{"formula": "CoPd3", "sg": "R-3m, rhombohedral", "xc": "DFT (LDA)", "volume per atom [Å³ per atom]": 13.3}
{"formula": "Mg2Ru2O7", "sg": "Fd-3m, cubic", "xc": "DFT (r2SCAN)", "volume per atom [Å³ per atom]": 10.9}